DFT results

BaSrIn2O5 (No. 9), +1.5% axial strain in the [100] direction by PBE → longest distance from In to its first shell of neighbours 2.393 Å, mean transverse strain -0.498 %
In3AsSb2 (Imm2), +1.5% biaxial strain in the (001) plane by PBEsol → longest distance from In to its first shell of neighbours 2.839 Å, strain normal to the (001) plane -1.744 %
Ca2In2O5 (Ima2), +1% biaxial strain in the (001) plane by PBE → longest distance from In to its first shell of neighbours 2.294 Å, strain normal to the (001) plane -0.694 %
In6P5As (C222), -2.4% biaxial strain in the (001) plane by PBE → longest distance from In to its first shell of neighbours 2.631 Å, strain normal to the (001) plane 2.493 %
ScIn2AlO6 (No. 8), -0.5% axial strain in the [100] direction by PBE → longest distance from In to its first shell of neighbours 2.310 Å, mean transverse strain 0.139 %
Sc2In2AlN5 (No. 12), +1.5% axial strain in the [010] direction by r²SCAN → longest distance from In to its first shell of neighbours 2.409 Å, mean transverse strain -0.309 %
YSc2In3N6 (No. 8), (001)-plane biaxial strain: -1.2% by PBE → longest distance from In to its first shell of neighbours 2.442 Å, strain normal to the (001) plane 1.170 %
In2PbP2 (No. 63), +1.6% axial strain in the [100] direction by PBEsol → longest distance from In to its first shell of neighbours 3.277 Å, mean transverse strain -0.268 %